[DFT (PBEsol)] Ni4Cu5In3 (space group P3m1): energy of formation = -0.02 eV/atom
[HSE06+D3] C2N4O4Te3 (space group C2/c), at 6 GPa: lattice constant a = 13.58 Å, lattice constant b = 8.687 Å, lattice constant c = 7.983 Å, density = 4.753 g/cm³, mean distance to the nearest neighbour = 1.508 Å, shortest distance from C to its first shell of neighbours = 1.391 Å
[DFT-LDA] Ni3AgIn5 (space group I-4m2), on the lattice of Au3AgIn5: density of states within about 0.2 eV of the Fermi level = 0.602 states/eV per atom
[r2SCAN meta-GGA] Sr3MnN3 (space group P63/m), spins ferromagnetic: energy of formation = -0.90 eV/atom
[MS2] IrNi2Si6 (space group I4/mmm) (remark: doubtful: it includes the strain energy of another functional's geometry): energy of formation = -0.25 eV/atom
[DFT-LDA] beta-beryllia: mean electronic relative permittivity = 3.022, long-wavelength refractive index (mean over directions) = 1.738, birefringence (extraordinary less ordinary index) = -0.014; vs observed: BeO (alpha, P63mc): electronic permittivity 3 (300 K, approximate); BeO (bromellite, P63mc): size of the birefringence 0.015 (at 589 nm); BeO (hexagonal, P63mc): refractive index 1.72 (at 589 nm)
[DFT (PBEsol)] Nb3W6Ta2Mo (space group Immm), at 4.5 GPa: volume = 16.0 Å³/atom
[HSE06 hybrid DFT] ordered Mg0.5Cd0.5Se (space group P4/mmm): bulk modulus = 68 GPa